Calculated properties

Crystal; Symmetry; Functional; Density of states within about 0.4 eV of the Fermi level [states/eV per atom]
cubic titanium phosphide (TiP); No. 225; GGA-PBEsol; 0.629